Simulation summary

| crystal | system | theory | remark | result |
|---|---|---|---|---|
| Ru(0001), with a quarter layer of O in hcp hollows (2×2) | surface Ru atom (bonded to 9 Ru, and to S of the adsorbate; 1.2 Å below the adsorbate-free surface's top heavy atom) beside intact adsorbed HexSH, coverage 0.99 per nm² | r²SCAN ΔSCF on r²SCAN+rVV10 geometries | its lab check passed, but had no case like this | Ru 3d5/2 BE (vs. E<sub>F</sub>, one-point calibration to experiment) 279.66 eV; Ru 3d5/2 binding energy shift relative to the substrate peak -0.34 eV; ΔBE_initial(Ru 3d5/2) vs. substrate peak -0.35 eV; final-state (screening) contribution to the Ru 3d5/2 binding energy shift from the substrate line 0.01 eV |
| SiMe3(NMe2) adsorbed on Si(111), with one CH3 on each top Si atom | adsorbed as the whole molecule, 0.87 per square nanometre | ωB97M-V//r²SCAN+rVV10 | not checked against measurements | E<sub>ad</sub> (negative values indicate attraction to the surface) -0.49 eV |
| N<sub>2</sub> dissociation (N<sub>2</sub>* → 2 N*) on Mo(110) with 5.3 preadsorbed CN per nm² | 1.12 nm² surface supercell | harmonic transition-state theory on optB88-vdW//rev-vdW-DF2 | the same calculation in rev-vdW-DF2 missed its lab check on clean surfaces' barriers; the layer rearranges into a higher form than its reference, and a lower one may exist | log10 k<sub>f</sub>(200 °C) in s⁻¹ 5.4; log10 k<sub>f</sub>(300 °C) in s⁻¹ 6.7; log10 k<sub>f</sub>(400 °C) in s⁻¹ 7.6; log10(k<sub>rev</sub>/s⁻¹) at 300 °C, per site at unit coverages -11.2 |
| C15 Ni<sub>2</sub>Hf | r2SCAN-relaxed structure | r²SCAN + Boltzmann transport with a constant mean free path | not checked against measurements | Δρ<sub>⊥</sub>/ρ<sub>0</sub> (orbital, averaged over three axes, Bλ = 100 T·nm) 1.3 %; Δρ<sub>⊥</sub>/ρ<sub>0</sub> (orbital, averaged over three axes, Bλ = 1000 T·nm) 50 %; longitudinal orbital MR (three-axis average, field × mean free path = 100 T nm) 0.36 %; longitudinal orbital MR (three-axis average, field × mean free path = 1000 T nm) 5.7 % |
| GaN:Zn,Ta (33.3 and 16.7 cat%, respectively), layered hexagonal structure with the layers fixed flat | relaxed lattice parameters and positions (zero stress), one Ga<sub>24</sub>Zn<sub>16</sub>Ta<sub>8</sub>N<sub>48</sub> SQS, no configurational averaging | r²SCAN+rVV10 | - | average Bader charge of Ga 1.69 e; average Bader charge of Ta 2.55 e; average Bader charge of Zn 1.13 e; average Bader charge of N -1.65 e |
| amorphous SiO<sub>2</sub> film surface with an areal OH density of 4.1/nm² | bis(diethylamino)silane adsorbed, cell footprint 1.45 nm², gas pressure set to 10 Pa | transition-state theory on ωB97M-V//r²SCAN+rVV10 | not checked against measurements; one patch of a glass that a learned potential made; the reference surface relaxed to a lower form; the slab has a lower form | log10 of the equilibrium fractional coverage of the molecular (non-dissociated) precursor state at 250 °C, ignoring its reactions -5.0 |
| Σ5 (210) symmetric tilt grain boundary about the [001] axis in L12 Al<sub>3</sub>Sc, with Ru substituting for Sc | solute coverage 0.89 atoms/nm² | r2SCAN | not checked against measurements | ΔE<sub>seg</sub>, most stable site, referenced to the like site in bulk Al<sub>3</sub>Sc (negative for binding) -0.73 eV |
| Si(CH<sub>3</sub>)(OH)<sub>2</sub>–OH + HF<sub>2</sub>⁻(aq) (Si–O cleavage, low-k SiCOH cluster model) | associative pathway, 3 additional explicit waters, etchant concentration 1 mol/L | ωB97M-V/C-PCM//B3LYP-D4 | this method missed its lab check | largest free energy barrier at 25 °C measured from the reactants or any preceding minimum 66.9 kJ mol⁻¹; log10(k<sub>Eyring</sub>/s⁻¹) per bond at 25 °C with 1 mol/L etchant 1.1 |